Calculated properties

PBEsol on r2SCAN geometries gives W impurity in MoP (space group P-6m2) (rich limits from the elemental reference phases or the onset of spontaneous vacancy formation, neglecting secondary compound phases) (remark: the same calculation in r2SCAN missed its lab check; this route is in doubt) an equilibrium activation energy for diffusion by the Mo vacancy mechanism, relative to its most stable site (Mo-rich limit) of 6.79 eV and an equilibrium activation energy for diffusion by the Mo vacancy mechanism, relative to its most stable site (P-rich limit) of 5.27 eV.